Compound  Space group  Theory  Debye temperature derived from elastic moduli [K]
Sb2STe2  P21/m  PET-MAD-S 1.6 (machine-learned potential)  154.9
ordered CdSe0.75S0.25  #215  Stillinger-Weber (force field)  271.1